DFT results

| formula | symmetry | system | method | remark | result |
|---|---|---|---|---|---|
| RuB$_{2}$ (ruthenium diboride) | Pmmn | Y$_\text{Ru}$, 1 in every 8 substituted | PBEsol+DMFT | - | largest long-lived d-shell local moment in the paramagnetic state 0.097 Bohr magnetons; largest instantaneous d-shell magnetic moment 1.525 Bohr magnetons |
| FeCo2Al8 | Immm | neutral Al vacancy (11-fold site), 33-atom cell | PBEsol+DMFT | not the ground state | largest long-lived d-shell local moment in the paramagnetic state 1.165 Bohr magnetons; largest instantaneous d-shell magnetic moment 1.928 Bohr magnetons |
| MnPd2Sn | Fm-3m | - | PBEsol+DMFT | - | largest long-lived d-shell local moment in the paramagnetic state 3.942 Bohr magnetons; largest instantaneous d-shell magnetic moment 4.022 Bohr magnetons |
| MoVS4 | Cm | - | PBEsol+DMFT | - | largest long-lived d-shell local moment in the paramagnetic state 0.252 Bohr magnetons; largest instantaneous d-shell magnetic moment 1.789 Bohr magnetons; effective mass enhancement 1.221 |
| V5Se2S2 | C2/m | - | PBEsol+DMFT | - | largest long-lived d-shell local moment in the paramagnetic state 0.293 Bohr magnetons; largest instantaneous d-shell magnetic moment 1.900 Bohr magnetons; effective mass enhancement 1.356 |
| orthorhombic manganese germanium nitride | - | - | PBEsol+DMFT | - | largest long-lived d-shell local moment in the paramagnetic state 4.732 Bohr magnetons; largest instantaneous d-shell magnetic moment 4.761 Bohr magnetons |
| Ba$_{3}$Ti$_{2}$MnO$_{9}$ (barium titanium manganese oxide) | P$\bar{3}$m1 | neutral Mn$_\text{Ti}$, 45 atoms per supercell | PBEsol+DMFT | - | largest long-lived d-shell local moment in the paramagnetic state 2.948 Bohr magnetons; largest instantaneous d-shell magnetic moment 3.156 Bohr magnetons |
| YMnPt6 | P4/mmm | Cu substituting for Pt (next to 4 Mn and 8 Pt), 1 in 24 | PBEsol+DMFT | - | largest long-lived d-shell local moment in the paramagnetic state 4.053 Bohr magnetons; largest instantaneous d-shell magnetic moment 4.143 Bohr magnetons |
| RuAl$_{2}$ intermetallic | Fddd | Mn$_\text{Ru}$, 25% Mn-doped | PBEsol+DMFT | - | largest long-lived d-shell local moment in the paramagnetic state 1.334 Bohr magnetons; largest instantaneous d-shell magnetic moment 2.242 Bohr magnetons |
| BaRh2B2 | I4/mmm | (101) surface, 3.7 Å film | PBEsol+DMFT | - | largest long-lived d-shell local moment in the paramagnetic state 0.043 Bohr magnetons; largest instantaneous d-shell magnetic moment 1.172 Bohr magnetons; effective mass enhancement 1.030 |
| wolframite-type MgWO4 | P2/c | Cu substituting for Mg, 12.5% Cu | PBEsol+DMFT | - | largest long-lived d-shell local moment in the paramagnetic state 0.934 Bohr magnetons; largest instantaneous d-shell magnetic moment 0.983 Bohr magnetons |
| HfCrN | P4/nmm | Ni substituting for Cr, 1 in 8 | PBEsol+DMFT | - | largest long-lived d-shell local moment in the paramagnetic state 0.779 Bohr magnetons; largest instantaneous d-shell magnetic moment 2.272 Bohr magnetons |
| cubic perovskite strontium ferrate(IV) | - | Zn$_\text{Fe}$, 1 in every 8 substituted | PBEsol+DMFT | - | largest long-lived d-shell local moment in the paramagnetic state 3.654 Bohr magnetons; largest instantaneous d-shell magnetic moment 3.829 Bohr magnetons |
| 6H-BaFeO$_{3}$ | P6$_{3}$/mmc | Cd$_\text{Fe}$ (site 2 of 2), 1 in every 6 substituted | PBEsol+DMFT | - | largest long-lived d-shell local moment in the paramagnetic state 4.479 Bohr magnetons; largest instantaneous d-shell magnetic moment 4.533 Bohr magnetons |
| Co$_{4}$PdNi intermetallic | Amm2 | - | PBEsol+DMFT | - | largest long-lived d-shell local moment in the paramagnetic state 1.018 Bohr magnetons; largest instantaneous d-shell magnetic moment 1.698 Bohr magnetons; effective mass enhancement 2.412 |
| Mg2Co2Ge | P4/mbm | - | PBEsol+DMFT | - | largest long-lived d-shell local moment in the paramagnetic state 0.200 Bohr magnetons; largest instantaneous d-shell magnetic moment 1.344 Bohr magnetons |
| IrCo$_{8}$ intermetallic | I4/mmm | (0 0 1) face, t$_{film}$ = 5.3 Å | PBEsol+DMFT | - | largest long-lived d-shell local moment in the paramagnetic state 1.329 Bohr magnetons; largest instantaneous d-shell magnetic moment 1.796 Bohr magnetons; effective mass enhancement 3.212 |
| NbRuCoAg intermetallic | Pmmm | - | PBEsol+DMFT | - | largest long-lived d-shell local moment in the paramagnetic state 0.602 Bohr magnetons; largest instantaneous d-shell magnetic moment 1.730 Bohr magnetons |
| tetragonal YSi₃ | I4/mmm, No. 139 | manganese-on-yttrium substitution (17-fold site), 1 in every 8 substituted | PBEsol+DMFT | - | largest long-lived d-shell local moment in the paramagnetic state 3.624 Bohr magnetons; largest instantaneous d-shell magnetic moment 3.757 Bohr magnetons |
| MoCo$_{3}$Ge$_{4}$ (molybdenum cobalt germanide) | R3 | - | PBEsol+DMFT | - | largest long-lived d-shell local moment in the paramagnetic state 0.285 Bohr magnetons; largest instantaneous d-shell magnetic moment 1.726 Bohr magnetons; effective mass enhancement 1.458 |
| CuTi$_{4}$InSe$_{8}$ (copper titanium indium selenide) | I$\bar{4}$m2 | neutral V$_\text{Se}$ (next to 1 In and 3 Ti), 28 atoms per supercell | PBEsol+DMFT | - | largest long-lived d-shell local moment in the paramagnetic state 0.629 Bohr magnetons; largest instantaneous d-shell magnetic moment 1.600 Bohr magnetons |
| MgTi$_{4}$O$_{8}$ (magnesium titanium oxide) | I$\bar{4}$m2 | - | PBEsol+DMFT | - | largest long-lived d-shell local moment in the paramagnetic state 0.194 Bohr magnetons; largest instantaneous d-shell magnetic moment 1.258 Bohr magnetons |
| NbMoO$_{4}$ (niobium molybdenum oxide) | I$\bar{4}$m2 | neutral Nb$_\text{Mo}$, 30 atoms per supercell | PBEsol+DMFT | - | largest long-lived d-shell local moment in the paramagnetic state 0.187 Bohr magnetons; largest instantaneous d-shell magnetic moment 1.641 Bohr magnetons |
| Ta$_{2}$O$_{5}$ (tantala) | Pmmn | Mn$_\text{Ta}$, 12.5% Mn-doped | PBEsol+DMFT | - | largest long-lived d-shell local moment in the paramagnetic state 2.383 Bohr magnetons; largest instantaneous d-shell magnetic moment 2.754 Bohr magnetons |
| V$_{2}$CrCo intermetallic | P4/mmm | - | PBEsol+DMFT | - | largest long-lived d-shell local moment in the paramagnetic state 0.429 Bohr magnetons; largest instantaneous d-shell magnetic moment 1.865 Bohr magnetons |
| SrMoNiP2 | I-4m2 | (100) surface, 5.8 Å film | PBEsol+DMFT | - | largest long-lived d-shell local moment in the paramagnetic state 0.368 Bohr magnetons; largest instantaneous d-shell magnetic moment 1.811 Bohr magnetons; effective mass enhancement 1.231 |
| Hf$_{6}$VSb$_{2}$ (hafnium vanadium antimonide) | P31m | - | PBEsol+DMFT | - | largest long-lived d-shell local moment in the paramagnetic state 0.279 Bohr magnetons; largest instantaneous d-shell magnetic moment 1.891 Bohr magnetons |
| Li$_{8}$NbO$_{6}$ (lithium niobium oxide) | R$\bar{3}$ | - | PBEsol+DMFT | - | largest long-lived d-shell local moment in the paramagnetic state 0.895 Bohr magnetons; largest instantaneous d-shell magnetic moment 1.480 Bohr magnetons |
| MnCoPtGa intermetallic | - | slab model of the (110) surface, roughly 8 Å in thickness, outermost Co sites occupied by Fe | PBEsol+DMFT | - | largest long-lived d-shell local moment in the paramagnetic state 3.864 Bohr magnetons; largest instantaneous d-shell magnetic moment 3.967 Bohr magnetons |
| La$_{6}$RhSn$_{2}$ intermetallic | P31m | neutral V$_\text{La}$ (12-fold site), 27 atoms per supercell | PBEsol+DMFT | - | largest long-lived d-shell local moment in the paramagnetic state 0.049 Bohr magnetons; largest instantaneous d-shell magnetic moment 1.218 Bohr magnetons |
| FeCoAl intermetallic | P3m1 | - | PBEsol+DMFT | - | largest long-lived d-shell local moment in the paramagnetic state 2.419 Bohr magnetons; largest instantaneous d-shell magnetic moment 2.675 Bohr magnetons |
| Hf$_{6}$NiTe$_{2}$ (hafnium nickel telluride) | P31m | neutral V$_\text{Hf}$ (11-fold site), 27 atoms per supercell | PBEsol+DMFT | - | largest long-lived d-shell local moment in the paramagnetic state 0.059 Bohr magnetons; largest instantaneous d-shell magnetic moment 1.077 Bohr magnetons |